tetragonal SnMnLi2Se4 [I-4], +3% biaxial strain parallel to (001) by HSE06 => net spin moment 0.00 μ_B/atom
Zr2VRe [R-3m] by HSE06 => D(E) averaged from about 0.4 eV below to about 0.4 eV above E_F 0.437 states/eV per atom, highest Gamma-point phonon wavenumber of the calculated cell 232.1 cm⁻¹, largest local magnetic moment (spin contribution) 2.675 μB
2H-VS2 [P63/mmc] by HSE03 => largest local magnetic moment (spin contribution) 1.121 μB
trigonal RuHf2 [P-3m1] by PET-MAD-S 1.6 (machine-learned potential) (remark: without LO-TO splitting) => highest optical phonon frequency at Γ 183 cm⁻¹